Computed values

We ran ωB97X-D3(BJ) on the transition state of the gas-phase oxygen transfer Ir(acac)(cod) + N2O → IrO(acac)(cod) + N2 (singlet path; acac: acetylacetonate, cod: 1,5-cyclooctadiene) (remark: spin-contaminated) and found that its N···O separation in the bond undergoing cleavage is 1.56 angstrom, its breaking-bond N-O MBO is 0.67, its incipient Ir–O bond distance is 2.11 angstrom and its Mayer bond index for the forming Ir-O bond is 0.62.
When the transition state of the gas-phase oxygen transfer Ir(Me-amd)(CO)2 + N2O → IrO(Me-amd)(CO)2 + N2 (singlet path; Me-amd: N,N'-dimethylacetamidinate) is calculated with ωB97X-D3(BJ) (remark: spin-contaminated), the N···O separation in the bond undergoing cleavage is 1.57 angstrom, the breaking-bond N-O MBO is 0.67, the incipient Ir–O bond distance is 2.11 angstrom and the Mayer bond index for the forming Ir-O bond is 0.60.